DFT results

Task: estimate the RPBE on r2SCAN geometries result for yttrium in place of an tantalum atom in amorphous TaN (mean over sites) (remark: not checked against measurements; a learned potential made the glass; some hops don't start from their lowest state; sites were chosen for an easy hop of the host's atom).
Answer: defect-pair binding energy with a neighbouring V_Ta (positive: attractive, negative: repulsive) 0.82 eV

Task: estimate the DFT (LDA) result for polar orthorhombic (Pca21) ZrO2 with Sc on 6.25% of the cation sites and compensating vacancies on 1.56% of the O sites (clamped to the polar phase's (001) plane at -1% biaxial strain, in its own lowest orientation, one quasi-random Zr30Sc2O63 cell) (remark: not checked against measurements).
Answer: shortest edge length of the pseudo-cubic unit cell 4.965 Å, intermediate axis length of the pseudocubic unit cell 5.077 Å and longest pseudocubic lattice constant 5.149 Å

Task: estimate the DFT (r2SCAN) result for an In atom (bonded to 6 O at 2.12 to 2.32 Å) in non-crystalline InGaZnO₄ (defect-free, quenched sample 8) (remark: such values missed their lab check, which had only other elements; a learned potential made the glass).
Answer: ¹¹⁵In quadrupolar coupling constant C_Q 98 MHz and quadrupolar asymmetry parameter ηQ 0.66

Task: estimate the transition-state theory on ωB97M-V//r2SCAN+rVV10 result for tetrakis(dimethylamido)molybdenum adsorbed on (0001) surface of β-Si₃N₄ with 6.0 OH and 6.0 NH groups per square nanometre (1.50 nm² cell, gas at 10 Pa) (remark: not checked against measurements; the slab has a lower form).
Answer: log10 θ_mol,eq (fractional, non-reactive) at 250 °C -6.0

Q: What does RPBE give for the fcc Rh(001) / 6.9 N atoms per nm² / fcc Rh(001) junction (listed from the bottom up, close-packed rows parallel) (remark: the same calculation in r2SCAN missed its lab check; an idealized interface)?
A: The interface-stack work of separation, weakest plane is 2.40 J/m2.

Q: What does rev-vdW-DF2 give for the elementary step AlH(CH₃)₂* → AlH(CH₃)* + CH₃* on RhAl(110) with mixed Al/Rh termination (remark: this method puts whole depositions too far uphill; a bond is so stretched that an adsorbate may be little more than its pieces)?
A: The reaction energy with each species adsorbed separately is -0.19 eV.

Task: estimate the RPBE//r2SCAN+rVV10 result for the removal of one surface atom as TiCl4(g) on TiN(111), with a full layer of O in the places of the next N, after adsorbing 12.9 Cl per nm² (0.93 nm² cell) (remark: not checked against measurements; a rebuilt layer, which a real surface needn't reach; an upper bound).
Answer: E_removal (easiest site found, any ligands from the surface) -0.83 eV

Q: What does DFT (r2SCAN) give for an isolated [21̄1̄0] nanowire with a diameter of 0.44 nm, made of Ru (P6₃/mmc) (3 atoms per repeat, 300 K, current along the wire) (remark: not checked against measurements; magnetic here, unlike the bulk, perhaps spuriously)?
A: The conductance in the ballistic limit is 3.35 G₀, the G_ballistic/A is 1.73 ×10¹⁵ S/m², the per-area ballistic conductance ratio (G/A)/(G/A)_bulk is 1.18, the conductivity normalised by its bulk value at the same constant τ is 1.08 and the majority-spin ballistic conductance fraction G_maj/(G_maj + G_min) is 50 %.